Calculated properties

r2SCAN with HSE06 band edges run on AgBi4F13 in I-4, vacancy on the bismuth sublattice (remark: further charges may be stable) finished: triple acceptor level (2−/3−) above E_v = 1.85 eV, triple acceptor level (2−/3−) below E_c = 3.82 eV
r²SCAN run on LaScSi in I4/mmm, (103) slab, terminated by a half-occupied layer of Sc, with Si beneath finished: work function = 3.55 eV
r²SCAN run on CCrHf in P-62m, (0001) slab, Cr3C2-terminated, with Hf3C beneath finished: work function = 3.36 eV
r2SCAN with HSE06 band edges run on LaOS in Cmce, nitrogen-for-oxygen substitution, at the allowed chemical potentials that minimize its formation energy (remark: further charges may be stable) finished: defect formation energy of the -1 charge state for E_F at the valence band edge = 3.96 eV
HSE run on Ge3Si in P-4m2, (100) surface, ending in GeSi over 2 Ge, from the bulk band edges finished: ionization potential (IP) = 5.08 eV
HSE run on cubic O3Y2 in Ia-3, pair made of a germanium-for-yttrium substitution and a germanium-for-yttrium substitution finished: association energy (energy cost of separating the pair) for Ge_Y^{•} + Ge_Y^{•} ⇌ (Ge_Y–Ge_Y)^{••} = 0.41 eV, association energy (energy cost of separating the pair) for Ge_Y′ + Ge_Y^{•} ⇌ (Ge_Y–Ge_Y)^{×} = 1.07 eV, association energy (energy cost of separating the pair) for Ge_Y′ + Ge_Y′ ⇌ (Ge_Y–Ge_Y)′′ = 0.12 eV
r²SCAN run on Al8Fe3 in C2/c, (110) slab, Al-terminated, with FeAl beneath finished: average surface stress (f_xx + f_yy)/2 (positive in tension) = 0.9 N/m
r²SCAN run on CsCl-type PdSc, (110) slab, PdSc-terminated, with PdSc beneath finished: work function = 3.61 eV